First-principles data

amorphous phase of In-Ga-Zn-O with 3:2:1 cation stoichiometry, Zn atom (bonded to 4 O at 1.94 to 2.20 Å), quenched sample no. 2, free of defects by LAK on r²SCAN geometries (remark: such values missed their lab check; a learned potential made the glass) → quadrupole coupling C_Q of ⁶⁷Zn 25.0 MHz
amorphous In-Ga-Zn oxide (In:Ga:Zn = 2:1:2), Zn atom (bonded to 4 O; to 5 O without the defect; 3.00 Å from the defect) at an O vacancy holding one H (charge -1; as H on metal; the missing O was bonded to 1 In, 1 Ga and 1 Zn; nearest metals Ga at 1.8 Å, Zn at 2.0 Å, In at 2.5 Å, Zn at 3.0 Å and Zn at 3.3 Å) by r2SCAN meta-GGA (remark: such values missed their lab check; a learned potential made the glass; it may ionize in a larger cell; metals trap two of the electrons, and in HSE06 such forms are almost never as stable as charge +1; includes a lasting rearrangement of the glass; the sign means little, as η is near 1) → quadrupole coupling C_Q of ⁶⁷Zn -29.5 MHz, field-gradient asymmetry η 0.97
amorphous phase of In-Ga-Zn-O with 4:2:3 cation stoichiometry, Zn atom (bonded to 4 O at 1.92 to 2.04 Å), quenched sample no. 1, free of defects by HSE06 on r²SCAN geometries (remark: such values missed their lab check; a learned potential made the glass) → quadrupole coupling C_Q of ⁶⁷Zn 17.2 MHz
glassy InGaZnO4, Zn atom (bonded to 4 O; 2.81 Å from the defect) at interstitial H (charge -1; as a hydroxyl; nearest metals Zn at 2.3 Å, In at 2.4 Å, Zn at 2.4 Å, Zn at 2.5 Å and Zn at 2.8 Å) by LAK on r²SCAN geometries (remark: such values missed their lab check; a learned potential made the glass; it may ionize in a larger cell; metals trap two of the electrons, and in HSE06 such forms are almost never as stable as charge +1; includes a lasting rearrangement of the glass) → quadrupole coupling C_Q of ⁶⁷Zn 18.0 MHz
amorphous phase of In-Ga-Zn-O with 1:1:2 cation stoichiometry, Zn atom (bonded to 4 O and 1 H; to 4 O without the defect; 1.87 Å from the defect) at an O vacancy holding one H (charge -1; as H on metal; the missing O was bonded to 1 Ga and 2 Zn; nearest metals Zn at 1.6 Å, Zn at 1.9 Å, Ga at 2.0 Å, Zn at 2.9 Å and Ga at 3.3 Å) by HSE06 on r²SCAN geometries (remark: such values missed their lab check; a learned potential made the glass; it may ionize in a larger cell; metals trap two of the electrons, and in HSE06 such forms are almost never as stable as charge +1) → quadrupole coupling C_Q of ⁶⁷Zn 28.5 MHz
amorphous In-Ga-Zn oxide (In:Ga:Zn = 1:1:4), Zn atom (bonded to 4 O; 3.21 Å from the defect) at an O vacancy holding two H (charge +2; as one H on metal and a hydroxyl; the missing O was bonded to 1 Ga and 2 Zn; nearest metals Ga at 1.8 Å, Zn at 1.9 Å, Zn at 2.9 Å, Ga at 3.3 Å and Zn at 3.4 Å) by LAK on r²SCAN geometries (remark: such values missed their lab check; a learned potential made the glass; the sign means little, as η is near 1) → quadrupole coupling C_Q of ⁶⁷Zn 14.6 MHz
amorphous phase of In-Ga-Zn-O with 2:1:1 cation stoichiometry, Zn atom (bonded to 4 O; 2.40 Å from the defect) at interstitial H (charge +1; as a hydroxyl; nearest metals Zn at 2.4 Å, Ga at 2.5 Å, In at 2.6 Å, In at 2.7 Å and In at 2.7 Å) by LAK on r²SCAN geometries (remark: such values missed their lab check; a learned potential made the glass) → quadrupole coupling C_Q of ⁶⁷Zn -20.1 MHz
amorphous In-Ga-Zn oxide (In:Ga:Zn = 5:1:3), Zn atom (bonded to 4 O; 3.87 Å from the defect) at an O vacancy holding one H (charge +1; as H on metal; the missing O was bonded to 2 In and 1 Zn; nearest metals In at 2.1 Å, In at 2.1 Å, Zn at 2.2 Å, In at 3.2 Å and Zn at 3.2 Å) by LAK on r²SCAN geometries (remark: such values missed their lab check; a learned potential made the glass) → quadrupole coupling C_Q of ⁶⁷Zn -31.0 MHz